Q: What does r2SCAN+U give for HgCdNiF6 (P-31c)?
A: The EFG tensor eigenvalue Vzz for Hg is 12.9 ×10²¹ V/m², the asymmetry parameter η of the Hg EFG tensor is 0.00, the Hg quadrupolar coupling constant CQ (absolute value) is 121 MHz and the highest nuclear quadrupole resonance frequency of mercury is 60.4 MHz.